Compound & Symmetry & Functional & Result \\
\hline
rhombohedral Ca1 Mg1 Te2 & R$\bar{3}$m, #166 & r2SCAN+rVV10 & electron density-of-states effective mass 1.08 m_e; smallest principal value of the conduction-band effective mass tensor 0.25 m_e; effective electron mass m$_{n}$* in the direction of largest mass 0.54 m_e; interband spacing to the next-higher band at the electron band edge 0.12 eV; density of states effective mass of holes m$_{dh}$ 0.72 m_e; minimum eigenvalue of the hole effective-mass tensor 0.31 m_e \\
trigonal Br1 Cl4 Ge1 & P$\bar{3}$, #147 & DFT-r2SCAN & electron density-of-states effective mass 5.08 m_e; lowest eigenvalue of the electron effective-mass tensor at the r2SCAN level 0.25 m_e; interband spacing to the next-higher band at the electron band edge 2.18 eV; density of states effective mass of holes m$_{dh}$ 13.88 m_e; minimum eigenvalue of the hole effective-mass tensor 2.21 m_e; splitting between the top two valence bands at the VBM 0.02 eV \\
TlRa2TaO6 & Fm-3m & DFT-r2SCAN & electron density-of-states effective mass 0.72 m_e; smallest principal value of the conduction-band effective mass tensor 0.35 m_e; effective electron mass m$_{n}$* in the direction of largest mass 0.35 m_e; interband spacing to the next-higher band at the electron band edge 2.24 eV; density of states effective mass of holes m$_{dh}$ 8.80 m_e; minimum eigenvalue of the hole effective-mass tensor 0.87 m_e \\
tetragonal In1 Li1 O2 & I4$_{1}$/amd, #141 & DFT-r2SCAN & electron density-of-states effective mass 0.303 m_e; smallest principal value of the conduction-band effective mass tensor 0.298 m_e; effective electron mass m$_{n}$* in the direction of largest mass 0.312 m_e; interband spacing to the next-higher band at the electron band edge 3.59 eV; density of states effective mass of holes m$_{dh}$ 5.306 m_e; minimum eigenvalue of the hole effective-mass tensor 0.889 m_e \\